Computed values

Q: What does DFT-HSE06 give for the germanium-nitrogen pair (Ge_{Y}–N_{O}) in cubic yttrium sesquioxide in Ia-3 (defect charge +3, S = 1/2, Y position (6 × O, d_avg = 2.28 Å), ~C1 point symmetry)?
A: The total spin population on the Ge atoms is -0.01 electrons, the total spin population on the N atoms is 0.72 electrons, the total spin population on the O atoms is 0.27 electrons and the total spin population on the Y atoms is 0.01 electrons.

Task: estimate the DFT-HSE06 result for the germanium-titanium pair (Ge_{Zr}–Ti_{Zr}) in monoclinic zirconium(IV) oxide in P21/c (q = +1, S = 1/2, approximately C1 symmetry) (remark: a lower, rearranged state exists).
Answer: total spin population on the Ge atoms -0.01 electrons, total spin population on the O atoms 1.05 electrons, total spin population on the Ti atoms -0.03 electrons and total spin population on the Zr atoms -0.01 electrons

Task: estimate the r²SCAN on HSE06 geometries result for Ge on La's site next to interstitial O in hexagonal La2O3 in P-3m1 (charge 0, spin 1/2, about C1 symmetry) (remark: this charge is never the stable one).
Answer: total spin population on the Ge atoms 0.00 electrons, total spin population on the La atoms 0.00 electrons and total spin population on the O atoms 1.00 electrons

Q: What does PBEsol on HSE06 geometries give for the germanium-tin pair (Ge_{Si}–Sn_{Si}) in quartz (silicon(IV) oxide) in P3221 (q = -1, S = 1/2, approximately C1 symmetry) (remark: a lower, rearranged state exists)?
A: The total spin population on the Ge atoms is 0.02 electrons, the total spin population on the O atoms is 0.59 electrons, the total spin population on the Si atoms is 0.02 electrons and the total spin population on the Sn atoms is 0.37 electrons.

Task: estimate the PBEsol on HSE06 geometries result for silicon-site palladium in zinc-blende SiGe (ordered alloy phase, net charge -1, electron spin 1/2, defect symmetry close to C1) (remark: not the lowest state that a search found; the ground state is unsure; sensitive to the k-mesh).
Answer: total spin population on the Ge atoms 0.41 electrons, total spin population on the Pd atoms 0.11 electrons and total spin population on the Si atoms 0.48 electrons